First-principles data

## AlAs₃Ga₃P (space group R3m), at 2 GPa
HSE06 results
cell volume per atom: 21.7 A^3/atom

## Cd₂MgO₄Zn (space group R3m)
PBEsol results
cell volume per atom: 13.9 A^3/atom